First-principles data

CuAg2Sb (Pmn2_1, No. 31); DFT-PBEsol; atomic volume 17.3 Å3/atom
CrFeSiGe (P2_1, No. 4), biaxial ε∥ = -0.5%, (100) plane; DFT (LDA); magnetization M 0.38 μ_B/atom